{"compound": "adsorbed acetic acid on the bare (0001) surface of ruthenium", "system": "coverage 0.99 per nm², intact", "method": "r2SCAN+rVV10", "adsorbate net charge from Bader analysis [e]": -0.04, "ΔΦ [eV]": -1.01}
{"compound": "Mo(CO)6 adsorbed on a β-Si3N4(0001) surface terminated with 6.0 OH nm⁻² and 6.0 NH nm⁻²", "system": "coverage 0.67 per nm², intact", "method": "r2SCAN+rVV10", "remark": "the surface is metastable, as it has a lower form", "adsorbate net charge from Bader analysis [e]": -0.01, "vacuum level shift ΔE_vac due to adsorption [eV]": -0.16}
{"compound": "EtOH adsorbed on amorphous SiO2 with 4.1 F per nm²", "system": "coverage 0.69 per nm², intact", "method": "r2SCAN+rVV10", "remark": "one small patch, and a learned potential made the glass; the surface is metastable, as it has a lower form", "adsorbate net charge from Bader analysis [e]": 0.01, "vacuum level shift ΔE_vac due to adsorption [eV]": -0.08}
{"compound": "EtOH adsorbed on amorphous HfO2 with 6.7 OH per nm²", "system": "coverage 0.84 per nm², intact", "method": "r2SCAN+rVV10", "remark": "one small patch, and a learned potential made the glass", "adsorbate net charge from Bader analysis [e]": 0.01, "vacuum level shift ΔE_vac due to adsorption [eV]": -0.17}
{"compound": "CCHCHC/Ir(211)", "method": "rev-vdW-DF2", "q_ads (Bader) [e]": -0.70, "Δφ on adsorption at 1.09 nm² per adsorbate [eV]": -0.28, "highest harmonic vibrational frequency of the adsorbate [cm-1]": 3072}
{"compound": "SiICH2CHCH2* on the Ni-terminated δ-Ni2Si(100) surface (axes b < a < c)", "method": "rev-vdW-DF2", "q_ads (Bader) [e]": 0.06, "Δφ on adsorption at 1.05 nm² per adsorbate [eV]": -0.36, "highest harmonic vibrational frequency of the adsorbate [cm-1]": 3096}
{"compound": "Si(nPr)(OMe)3 adsorbed on bare Cu2O(111)", "system": "coverage 0.81 per nm², intact", "method": "r2SCAN+rVV10", "adsorbate net charge from Bader analysis [e]": 0.17, "vacuum level shift ΔE_vac due to adsorption [eV]": -0.77}
{"compound": "adsorbed cyclic CH2CH2CHCHCH on the IrAl(110) surface exposing both Al and Ir", "method": "rev-vdW-DF2", "q_ads (Bader) [e]": -0.29, "Δφ on adsorption at 1.02 nm² per adsorbate [eV]": -0.77, "highest harmonic vibrational frequency of the adsorbate [cm-1]": 3070}
{"compound": "Rh(cod)Cp adsorbed on Rh(111) precovered with 5.1 O per nm²", "system": "1.57 nm² cell, cod: 1,5-cyclooctadiene", "method": "rev-vdW-DF2", "q_ads (Bader) [e]": 0.34, "Δφ on adsorption [eV]": -1.86, "highest harmonic vibrational frequency of the adsorbate [cm-1]": 3119}
{"compound": "Zn(C2H5)2/Cu(100) (clean surface)", "system": "coverage 0.99 per nm², intact", "method": "r2SCAN+rVV10", "adsorbate net charge from Bader analysis [e]": -0.10, "ΔΦ [eV]": -0.55}
{"compound": "Nb(cyclo[CCHCHCHCH])(CO)4 adsorbed on Si-terminated NbSi2(10-12)", "method": "rev-vdW-DF2", "remark": "the surface itself rearranges; some starts fell apart, so it may be short-lived", "q_ads (Bader) [e]": -3.31, "Δφ on adsorption at 2.05 nm² per adsorbate [eV]": -0.53, "highest harmonic vibrational frequency of the adsorbate [cm-1]": 3147}
{"compound": "SiMe3(NMe2) adsorbed on TiN(111), with a full layer of O in the places of the next N, and H on one O in three", "system": "coverage 1.08 per nm², intact", "method": "r2SCAN+rVV10", "remark": "an idealized termination", "adsorbate net charge from Bader analysis [e]": 0.13, "ΔΦ [eV]": -0.64}